Calculated properties

Task: estimate the r2SCAN meta-GGA result for F6GaH6InN2 in Cm.
Answer: excess enthalpy over a mechanical mixture of Aem2 H3GaNF3 and Aem2 H3InNF3 -1.454 meV atom⁻¹